Computed values

| compound | space group | method | energy of formation [eV per atom] |
|---|---|---|---|
| CsNaIn<sub>2</sub>Te<sub>4</sub> | #125 | r2SCAN+rVV10 | -0.8 |
| Fe<sub>4</sub>Co<sub>3</sub>As | #229 | r2SCAN | 0.0 |